monoclinic Ba2V2O7 in C2/m, #12 by r2SCAN (remark: doubtful) -> electron band mass 2.62 mₑ